Mn2Ga2Sn in P-3m1, trigonal | vdW-DF-C09 | DOS within ~0.2 eV of EF 0.551 states/eV per atom | spin polarization near the Fermi level 6.65 % | maximum site-projected spin moment 2.241 μB
Fe5WSi4 in P4/mmm, tetragonal, (110) surface plane, slab thickness = 3.8 Å | PBEsol (remark: doubtful) | DOS within ~0.2 eV of EF 0.833 states/eV per atom | spin polarization near the Fermi level -43.90 %
Ni3AgSn2Bi in Cm, (010) surface, 4.2 Å film | LDA | DOS within ~0.2 eV of EF 0.904 states/eV per atom
NbSn2S6 in C2/m, sheet, 1 layer | r²SCAN+D3(BJ) | DOS within ~0.2 eV of EF 0.200 states/eV per atom
MoRu3Al2 in P4/mmm, (110) surface, 8.4 Å film | PBEsol | DOS within ~0.2 eV of EF 0.747 states/eV per atom
HfNiP in P63/mmc, hexagonal, (11-20) surface plane, slab thickness = 3.7 Å | r2SCAN | DOS within ~0.2 eV of EF 0.729 states/eV per atom
MgLaPd2Al in P4/nmm, tetragonal | PBEsol | DOS within ~0.2 eV of EF 0.623 states/eV per atom | Voigt–Reuss–Hill shear modulus 17.60 GPa | Hill Young's modulus EH 49.33 GPa | c11 101.9 GPa | c12 62.16 GPa | c13 81.99 GPa
CoCuIn3 in P3m1, trigonal | vdW-DF3-opt1 | DOS within ~0.2 eV of EF 0.390 states/eV per atom
MgYAuCu, (110)-oriented film, ≈7 Å thick, Au → Pd substitution at the outermost Au sites | HISS+SOC (remark: doubtful) | DOS within ~0.2 eV of EF 0.530 states/eV per atom
CrFeCoGa in F-43m, cubic, (110) surface plane, slab thickness = 8.0 Å | HISS | DOS within ~0.2 eV of EF 0.220 states/eV per atom | spin polarization near the Fermi level 22.50 % | maximum site-projected spin moment 3.660 μB
W2Co in I4/mcm, tetragonal, (101) surface plane, slab thickness = 11.1 Å | r2SCAN | DOS within ~0.2 eV of EF 0.937 states/eV per atom
La2Ir2Ni in Immm, (100) surface, 4.3 Å film | r²SCAN+rVV10 | DOS within ~0.2 eV of EF 0.879 states/eV per atom
LaCoNiP2 in I-4m2, tetragonal | BEEF-vdW | DOS within ~0.2 eV of EF 0.791 states/eV per atom | spin polarization near the Fermi level -22.78 % | maximum site-projected spin moment 0.830 μB
MgHf4InN2 in P-6m2, hexagonal, (11-20) surface plane, slab thickness = 8.0 Å | MVS | DOS within ~0.2 eV of EF 0.502 states/eV per atom
IrPt3 in P4/nmm, tetragonal | MS-PBEl | DOS within ~0.2 eV of EF 1.405 states/eV per atom
PtGe2 (platinum digermanide), (110)-oriented film, ≈11 Å thick, Pt → Pd substitution at the outermost Pt sites | PBEsol | DOS within ~0.2 eV of EF 0.359 states/eV per atom